DFT results

compound  case  functional  result
the second transition state in the aqueous cleavage of the Mo-N bond of MoO2(OH)-NHMoO2OH (a cluster model of the oxidised surface of a nitride of Mo) by HO2⁻ (keeping its O-O bond)  3 further explicit waters, etchant at 1 mol/L, a path on which the metal first binds the new group; at this point: H transfer  B3LYP-D4/C-PCM  r(Mo–N_leaving) 2.154 Å; imaginary frequency magnitude 492 cm⁻¹
transition state of the gas-phase ligand exchange Mo(N(CH3)2)4 + AlH3 → MoH(N(CH3)2)3 + AlH2(N(CH3)2)  singlet path, step 2 of 2  ωB97X-D3(BJ)  r(Mo–N) of the scissile bond 2.36 Å; MBO of the Mo–N bond that breaks in the reaction 0.33; r(Al–H) of the scissile bond 1.73 Å; MBO of the Al–H bond that breaks in the reaction 0.49; molybdenum–hydrogen distance for the bond that the reaction forms 1.84 Å; bond order (Mayer) of the Mo–H bond formed on going from reactants to products 0.47
product complex of the gas-phase ligand exchange Mo((CH3)3CN)2(N(CH3)2)2 + SiH2Cl2 → MoH((CH3)3CN)2(N(CH3)2) + SiHCl2N(CH3)2  singlet  ωB97X-D3(BJ)  r(Mo–N) of the scissile bond 2.21 Å; MBO of the Mo–N bond that breaks in the reaction 0.46; r(Si–H) of the scissile bond 4.15 Å; MBO of the Si–H bond that breaks in the reaction 0.00; molybdenum–hydrogen distance for the bond that the reaction forms 1.70 Å; bond order (Mayer) of the Mo–H bond formed on going from reactants to products 0.82
the gas-phase ligand exchange MoO2F2 + Al(N(CH3)2)3 → MoO2(N(CH3)2)F + Al(N(CH3)2)2F  -  ωB97X-D3(BJ)  length of the newly formed Mo–N bond in the first product 1.90 Å; Mayer bond order between the newly bonded Mo and N atoms in the first product 1.02; Hirshfeld charge of Mo in the first product 0.97 e; Al-F distance (new bond, second product) 1.66 Å; Al–F Mayer bond order in the second product (new bond) 1.05; partial atomic charge of aluminum in the second product (Hirshfeld method) 0.64 e